Relaxed structures from a DFT study of SiCl4 adsorbed on Ni(111)

They can include metastable forms and reference structures, such as a clean host or a free molecule. Learned potentials proposed many of the starting structures, and made any amorphous part.

A slab (Cl4Ni64Si, net moment 39.6 μB), relaxed in rev-vdW-DF2 with the first 32 atoms held:
69
Lattice="9.8909 0 0 -4.9455 8.5658 0 0 0 25" pbc="T T F"
Ni 0 0 6
Ni 2.473 0 6
Ni 4.946 0 6
Ni 7.418 0 6
Ni -1.236 2.141 6
Ni 1.236 2.141 6
Ni 3.709 2.141 6
Ni 6.182 2.141 6
Ni -2.473 4.283 6
Ni 0 4.283 6
Ni 2.473 4.283 6
Ni 4.946 4.283 6
Ni -3.709 6.424 6
Ni -1.236 6.424 6
Ni 1.236 6.424 6
Ni 3.709 6.424 6
Ni 0 1.428 8.019
Ni 2.473 1.428 8.019
Ni 4.946 1.428 8.019
Ni 7.418 1.428 8.019
Ni -1.236 3.569 8.019
Ni 1.236 3.569 8.019
Ni 3.709 3.569 8.019
Ni 6.182 3.569 8.019
Ni -2.473 5.71 8.019
Ni 0 5.71 8.019
Ni 2.473 5.71 8.019
Ni 4.946 5.71 8.019
Ni -3.709 7.852 8.019
Ni -1.236 7.852 8.019
Ni 1.236 7.852 8.019
Ni 3.709 7.852 8.019
Ni 1.24 0.712 10.031
Ni 3.714 0.712 10.037
Ni 6.184 0.712 10.038
Ni 8.658 0.712 10.031
Ni 0.004 2.854 10.03
Ni 2.477 2.853 10.032
Ni 4.949 2.852 10.038
Ni 7.421 2.852 10.032
Ni -1.232 4.994 10.03
Ni 1.239 4.994 10.03
Ni 3.713 4.995 10.031
Ni 6.186 4.994 10.031
Ni -2.469 7.136 10.031
Ni 0.004 7.136 10.031
Ni 2.476 7.136 10.031
Ni 4.949 7.136 10.033
Ni -1.23 2.139 12.026
Ni 1.236 2.139 12.026
Ni 3.708 2.141 12.038
Ni 6.188 2.141 12.04
Ni -2.468 4.284 12.026
Ni 0.003 4.281 12.031
Ni 2.474 4.284 12.026
Ni 4.948 4.285 12.027
Ni -3.707 6.422 12.031
Ni -1.236 6.419 12.025
Ni 1.242 6.419 12.026
Ni 3.713 6.422 12.032
Ni -4.942 8.563 12.031
Ni -2.474 8.561 12.027
Ni 0.003 8.559 12.038
Ni 2.48 8.561 12.027
Cl 3.258 2.335 15.248
Cl 6.587 2.342 15.238
Cl -0.018 8.021 15.242
Si 4.926 1.377 15.927
Cl 4.931 1.375 17.961

A slab (Cl4Ni64Si, net moment 39.6 μB), relaxed in rev-vdW-DF2 with the first 32 atoms held:
69
Lattice="9.8909 0 0 -4.9455 8.5658 0 0 0 25" pbc="T T F"
Ni 0 0 6
Ni 2.473 0 6
Ni 4.946 0 6
Ni 7.418 0 6
Ni -1.236 2.141 6
Ni 1.236 2.141 6
Ni 3.709 2.141 6
Ni 6.182 2.141 6
Ni -2.473 4.283 6
Ni 0 4.283 6
Ni 2.473 4.283 6
Ni 4.946 4.283 6
Ni -3.709 6.424 6
Ni -1.236 6.424 6
Ni 1.236 6.424 6
Ni 3.709 6.424 6
Ni 0 1.428 8.019
Ni 2.473 1.428 8.019
Ni 4.946 1.428 8.019
Ni 7.418 1.428 8.019
Ni -1.236 3.569 8.019
Ni 1.236 3.569 8.019
Ni 3.709 3.569 8.019
Ni 6.182 3.569 8.019
Ni -2.473 5.71 8.019
Ni 0 5.71 8.019
Ni 2.473 5.71 8.019
Ni 4.946 5.71 8.019
Ni -3.709 7.852 8.019
Ni -1.236 7.852 8.019
Ni 1.236 7.852 8.019
Ni 3.709 7.852 8.019
Ni 1.239 0.711 10.033
Ni 3.712 0.713 10.03
Ni 6.186 0.712 10.033
Ni 8.658 0.712 10.042
Ni 0.003 2.853 10.033
Ni 2.476 2.853 10.031
Ni 4.949 2.853 10.031
Ni 7.422 2.853 10.033
Ni -1.233 4.995 10.031
Ni 1.241 4.994 10.03
Ni 3.713 4.995 10.031
Ni 6.184 4.994 10.03
Ni -2.469 7.136 10.032
Ni 0.003 7.136 10.031
Ni 2.476 7.137 10.033
Ni 4.949 7.137 10.033
Ni -1.234 2.145 12.039
Ni 1.242 2.142 12.026
Ni 3.712 2.14 12.031
Ni 6.181 2.142 12.025
Ni -2.471 4.285 12.026
Ni 0.004 4.285 12.026
Ni 2.476 4.281 12.031
Ni 4.948 4.281 12.031
Ni -3.704 6.42 12.027
Ni -1.233 6.423 12.032
Ni 1.237 6.42 12.026
Ni 3.712 6.419 12.026
Ni -4.938 8.562 12.04
Ni -2.466 8.563 12.027
Ni -0.001 8.563 12.026
Ni 2.471 8.562 12.039
Cl -1.254 2.65 15.236
Cl -4.544 8.328 15.238
Cl 2.018 8.337 15.232
Si 8.63 0.727 15.919
Cl 8.626 0.727 17.953

A slab (Cl4Ni64Si, net moment 39.6 μB), relaxed in rev-vdW-DF2 with the first 32 atoms held:
69
Lattice="9.8909 0 0 -4.9455 8.5658 0 0 0 25" pbc="T T F"
Ni 0 0 6
Ni 2.473 0 6
Ni 4.946 0 6
Ni 7.418 0 6
Ni -1.236 2.141 6
Ni 1.236 2.141 6
Ni 3.709 2.141 6
Ni 6.182 2.141 6
Ni -2.473 4.283 6
Ni 0 4.283 6
Ni 2.473 4.283 6
Ni 4.946 4.283 6
Ni -3.709 6.424 6
Ni -1.236 6.424 6
Ni 1.236 6.424 6
Ni 3.709 6.424 6
Ni 0 1.428 8.019
Ni 2.473 1.428 8.019
Ni 4.946 1.428 8.019
Ni 7.418 1.428 8.019
Ni -1.236 3.569 8.019
Ni 1.236 3.569 8.019
Ni 3.709 3.569 8.019
Ni 6.182 3.569 8.019
Ni -2.473 5.71 8.019
Ni 0 5.71 8.019
Ni 2.473 5.71 8.019
Ni 4.946 5.71 8.019
Ni -3.709 7.852 8.019
Ni -1.236 7.852 8.019
Ni 1.236 7.852 8.019
Ni 3.709 7.852 8.019
Ni 1.24 0.712 10.031
Ni 3.713 0.713 10.032
Ni 6.185 0.712 10.031
Ni 8.658 0.712 10.033
Ni 0.003 2.853 10.031
Ni 2.478 2.854 10.038
Ni 4.948 2.854 10.038
Ni 7.422 2.853 10.031
Ni -1.233 4.996 10.03
Ni 1.241 4.994 10.032
Ni 3.713 4.994 10.037
Ni 6.185 4.994 10.031
Ni -2.468 7.136 10.03
Ni 0.003 7.136 10.03
Ni 2.476 7.136 10.031
Ni 4.949 7.136 10.031
Ni -1.233 2.139 12.032
Ni 1.235 2.137 12.027
Ni 3.712 2.136 12.04
Ni 6.189 2.137 12.027
Ni -2.466 4.281 12.026
Ni 0 4.281 12.026
Ni 2.472 4.284 12.039
Ni 4.952 4.284 12.038
Ni -3.705 6.426 12.026
Ni -1.233 6.423 12.031
Ni 1.238 6.426 12.026
Ni 3.712 6.428 12.027
Ni -4.943 8.564 12.031
Ni -2.472 8.561 12.026
Ni 0.005 8.561 12.026
Ni 2.476 8.564 12.032
Cl 3.73 1.674 15.238
Cl 2.078 4.566 15.249
Cl 5.406 4.551 15.24
Si 3.74 3.595 15.927
Cl 3.746 3.592 17.961

A slab (Cl4Ni64Si, net moment 39.6 μB), relaxed in rev-vdW-DF2 with the first 32 atoms held:
69
Lattice="9.8909 0 0 -4.9455 8.5658 0 0 0 25" pbc="T T F"
Ni 0 0 6
Ni 2.473 0 6
Ni 4.946 0 6
Ni 7.418 0 6
Ni -1.236 2.141 6
Ni 1.236 2.141 6
Ni 3.709 2.141 6
Ni 6.182 2.141 6
Ni -2.473 4.283 6
Ni 0 4.283 6
Ni 2.473 4.283 6
Ni 4.946 4.283 6
Ni -3.709 6.424 6
Ni -1.236 6.424 6
Ni 1.236 6.424 6
Ni 3.709 6.424 6
Ni 0 1.428 8.019
Ni 2.473 1.428 8.019
Ni 4.946 1.428 8.019
Ni 7.418 1.428 8.019
Ni -1.236 3.569 8.019
Ni 1.236 3.569 8.019
Ni 3.709 3.569 8.019
Ni 6.182 3.569 8.019
Ni -2.473 5.71 8.019
Ni 0 5.71 8.019
Ni 2.473 5.71 8.019
Ni 4.946 5.71 8.019
Ni -3.709 7.852 8.019
Ni -1.236 7.852 8.019
Ni 1.236 7.852 8.019
Ni 3.709 7.852 8.019
Ni 1.24 0.713 10.032
Ni 3.713 0.712 10.031
Ni 6.185 0.712 10.033
Ni 8.658 0.711 10.031
Ni 0.005 2.854 10.037
Ni 2.475 2.854 10.038
Ni 4.949 2.853 10.031
Ni 7.421 2.853 10.031
Ni -1.232 4.994 10.031
Ni 1.24 4.993 10.037
Ni 3.712 4.994 10.032
Ni 6.185 4.995 10.03
Ni -2.47 7.136 10.03
Ni 0.004 7.136 10.031
Ni 2.477 7.136 10.031
Ni 4.95 7.136 10.03
Ni 1.239 2.135 12.039
Ni 3.716 2.137 12.028
Ni 6.185 2.139 12.032
Ni 8.653 2.137 12.027
Ni -0.001 4.283 12.037
Ni 2.479 4.283 12.04
Ni 4.952 4.28 12.026
Ni 7.418 4.28 12.026
Ni -3.706 6.423 12.031
Ni -1.235 6.426 12.026
Ni 1.239 6.427 12.027
Ni 3.713 6.426 12.026
Ni -2.468 8.561 12.026
Ni 0.003 8.564 12.032
Ni 2.475 8.564 12.031
Ni 4.946 8.561 12.026
Cl 1.166 1.659 15.244
Cl 2.846 4.534 15.237
Cl -0.482 4.551 15.252
Si 1.18 3.581 15.929
Cl 1.186 3.581 17.963

A slab (Cl4Ni64Si, net moment 39.6 μB), relaxed in rev-vdW-DF2 with the first 32 atoms held:
69
Lattice="9.8909 0 0 -4.9455 8.5658 0 0 0 25" pbc="T T F"
Ni 0 0 6
Ni 2.473 0 6
Ni 4.946 0 6
Ni 7.418 0 6
Ni -1.236 2.141 6
Ni 1.236 2.141 6
Ni 3.709 2.141 6
Ni 6.182 2.141 6
Ni -2.473 4.283 6
Ni 0 4.283 6
Ni 2.473 4.283 6
Ni 4.946 4.283 6
Ni -3.709 6.424 6
Ni -1.236 6.424 6
Ni 1.236 6.424 6
Ni 3.709 6.424 6
Ni 0 1.428 8.019
Ni 2.473 1.428 8.019
Ni 4.946 1.428 8.019
Ni 7.418 1.428 8.019
Ni -1.236 3.569 8.019
Ni 1.236 3.569 8.019
Ni 3.709 3.569 8.019
Ni 6.182 3.569 8.019
Ni -2.473 5.71 8.019
Ni 0 5.71 8.019
Ni 2.473 5.71 8.019
Ni 4.946 5.71 8.019
Ni -3.709 7.852 8.019
Ni -1.236 7.852 8.019
Ni 1.236 7.852 8.019
Ni 3.709 7.852 8.019
Ni 1.239 0.711 10.03
Ni 3.713 0.712 10.032
Ni 6.187 0.711 10.03
Ni 8.658 0.711 10.031
Ni 0.003 2.854 10.033
Ni 2.476 2.853 10.032
Ni 4.949 2.853 10.031
Ni 7.422 2.854 10.033
Ni -1.233 4.995 10.042
Ni 1.239 4.994 10.033
Ni 3.713 4.996 10.03
Ni 6.186 4.994 10.033
Ni -2.468 7.135 10.033
Ni 0.003 7.135 10.033
Ni 2.477 7.136 10.031
Ni 4.949 7.136 10.031
Ni 2.475 0.002 12.026
Ni 4.95 0.002 12.026
Ni -1.233 2.136 12.026
Ni 1.242 2.137 12.027
Ni 3.712 2.14 12.032
Ni 6.183 2.137 12.026
Ni 0.008 4.278 12.039
Ni 2.48 4.28 12.027
Ni 4.945 4.28 12.026
Ni 7.417 4.278 12.04
Ni -3.709 6.424 12.026
Ni -1.233 6.428 12.04
Ni 1.243 6.424 12.026
Ni 3.712 6.423 12.031
Ni -4.942 8.564 12.031
Ni 2.476 8.564 12.031
Cl 0.439 4.033 15.248
Cl 7.001 4.021 15.237
Cl -1.235 6.91 15.238
Si -1.231 4.989 15.926
Cl -1.237 4.992 17.96
